DFT results

Calculations on the strontium aluminum thorium oxide SrAl2ThO6 [P4/mmm] with the learned potential PET-MAD, at its own relaxed structure and not DFT's yield a V (MLIP-relaxed) of 10.72 Å^3/atom, a formation energy of the structure optimised solely with a machine-learnt potential of -3.591 eV/atom and an energy above hull (E_hull) from relaxation with only a machine learning interatomic potential of -10 meV per atom.